1. low-density amorphous InGaZnO₄ (4.75 g/cm³), Zn atom (bonded to 4 O at 1.92 to 2.05 Å), defect-free, melt-quenched sample 2: r²SCAN (remark: such values missed their lab check; a learned potential made the glass) ⁶⁷Zn C_Q 19.0 MHz, η_Q 0.67
2. amorphous In-Ga-Zn oxide (In:Ga:Zn = 1:1:4), Zn atom (bonded to 5 O at 2.00 to 2.12 Å), defect-free, quenched sample 1: HSE06 on r²SCAN geometries (remark: such values missed their lab check; a learned potential made the glass) ⁶⁷Zn C_Q 14.5 MHz
3. amorphous In-Ga-Zn-O (In:Ga:Zn = 1:1:2), Zn atom (bonded to 4 O at 1.91 to 2.08 Å), defect-free, melt-quenched sample 1: r²SCAN (remark: such values missed their lab check; a learned potential made the glass) ⁶⁷Zn C_Q 20.2 MHz, η_Q 0.69
4. amorphous In-Ga-Zn-O (In:Ga:Zn = 2:1:2), Zn atom (bonded to 4 O at 1.95 to 2.12 Å), defect-free, melt-quenched sample 4: LAK on r²SCAN geometries (remark: such values missed their lab check; a learned potential made the glass) ⁶⁷Zn C_Q 21.6 MHz
5. amorphous indium zinc oxide with an atomic In:Zn ratio of 1:1, Zn atom (bonded to 5 O; 2.11 Å from the defect) at an O vacancy (charge +2; the missing O was bonded to 3 In and 1 Zn; nearest metals Zn at 2.1 Å, In at 2.2 Å, In at 2.5 Å, In at 2.7 Å and Zn at 3.4 Å): r²SCAN (remark: such values missed their lab check; a learned potential made the glass) ⁶⁷Zn C_Q -21.2 MHz, η_Q 0.63
6. amorphous In-Ga-Zn-O (In:Ga:Zn = 2:2:1), Zn atom (bonded to 4 O at 1.91 to 2.05 Å), defect-free, melt-quenched sample 4: r²SCAN with semicore states (remark: such values missed their lab check; a learned potential made the glass) ⁶⁷Zn C_Q -17.4 MHz
7. amorphous In-Ga-Zn oxide (In:Ga:Zn = 4:2:3), Zn atom (neighbours O at 1.96, 1.96 and 1.98 Å; H at 1.65 Å; nearest metal Ga at 3.03 Å; 1.65 Å from the defect) at an O vacancy holding one H (charge -1; as H on metal; the missing O was bonded to 1 In, 1 Ga and 1 Zn; nearest metals Ga at 1.4 Å, In at 1.8 Å, Zn at 2.2 Å, In at 3.2 Å and Zn at 3.3 Å): LAK on r²SCAN geometries (remark: such values missed their lab check; a learned potential made the glass; it may ionize in a larger cell; metals trap two of the electrons, and in HSE06 such forms are almost never as stable as charge +1) ⁶⁷Zn C_Q 17.3 MHz, η_Q 0.54
8. amorphous In-Ga-Zn-O (In:Ga:Zn = 2:1:1), Zn atom (bonded to 4 O at 1.86 to 2.09 Å), defect-free, melt-quenched sample 6: HSE06 on r²SCAN geometries (remark: such values missed their lab check; a learned potential made the glass) ⁶⁷Zn C_Q -39.3 MHz
9. amorphous In-Ga-Zn oxide (In:Ga:Zn = 5:1:6), Zn atom (bonded to 6 O; to 5 O without the defect; 3.54 Å from the defect) at an O vacancy (charge 0; the missing O was bonded to 2 In, 1 Ga and 1 Zn; nearest metals Ga at 1.6 Å, In at 1.8 Å, Zn at 2.3 Å, In at 2.7 Å and In at 3.5 Å): HSE06 on r²SCAN geometries (remark: such values missed their lab check; a learned potential made the glass) ⁶⁷Zn C_Q -22.9 MHz
10. amorphous gallium zinc oxide with an atomic Ga:Zn ratio of 1:1, Zn atom (bonded to 4 O; 3.22 Å from the defect) at an O vacancy (charge 0; the missing O was bonded to 3 Ga; nearest metals Ga at 1.5 Å, Ga at 1.7 Å, Ga at 2.7 Å, Zn at 3.1 Å and Zn at 3.2 Å): HSE06 on r²SCAN geometries (remark: such values missed their lab check; a learned potential made the glass) ⁶⁷Zn C_Q -26.7 MHz
11. amorphous indium zinc oxide with an atomic In:Zn ratio of 1:3, Zn atom (bonded to 4 O; 3.81 Å from the defect) at interstitial H (charge -1; as H on metal; nearest metals Zn at 1.7 Å, Zn at 1.7 Å, Zn at 2.6 Å, Zn at 2.6 Å and Zn at 2.7 Å): HSE06 on r²SCAN geometries (remark: such values missed their lab check; a learned potential made the glass; usually not the lowest form at this charge) ⁶⁷Zn C_Q 22.1 MHz
12. amorphous indium zinc oxide with an atomic In:Zn ratio of 1:2, Zn atom (bonded to 4 O at 1.91 to 2.28 Å), defect-free, melt-quenched sample 1: r²SCAN (remark: such values missed their lab check; a learned potential made the glass) ⁶⁷Zn C_Q 51.8 MHz, η_Q 0.48